Compound, Case, Method, Remark, +1/0 trap level above the valence band edge of amorphous Si3N4 [eV], 0/-1 trap level above the valence band edge of amorphous Si3N4 [eV]
missing N atom near the SiO2-on-Si3N4 interface, 1.8 Å into the amorphous Si3N4 from interface 1, HISS, one site in one model; a metastable level in HSE06; the defect moves or rebonds away from this site; the same calculation in HSE06 missed its lab check, 2.96, 3.07